Computed values

Sn2TeSe (space group Pmc21) was studied in r²SCAN+rVV10 (remark: doubtful: it includes the strain energy of another functional's geometry), where its enthalpy of formation equals -0.4 eV per atom.

Ir2RuPtSi8 (space group Pmm2) was studied in revPBE (remark: doubtful: it includes the strain energy of another functional's geometry), where its enthalpy of formation equals -0.4 eV per atom.